First-principles data

formula & symmetry & method & states at the Fermi level [per eV per atom] \\
\hline
tetragonal TaCuAu$_2$ & P4mm, #99 & DFT (r2SCAN) & 0.61 \\